Simulation summary

Formula & Symmetry & System & Method & Remark & Result \\
\hline
Ba2LuAsO6 & Fm-3m & - & DD-r²SCANH & - & calculated lowest direct bandgap 5.835 eV \\
Sc3Pd2Zn3 & P-62m & - & DFT-PBEsol & without LO-TO splitting & highest Γ-point phonon frequency 260 cm^-1 \\
Cd5SSe3Te & R3m & under uniaxial strain of -1.2% in the [11-20] direction & Stillinger-Weber (force field) & - & atomic volume 28.1 Å³ per atom \\
Pb4S2SeTe & I-4m2 & at 0.5 GPa & HISS & - & calculated E_gap 0.55 eV \\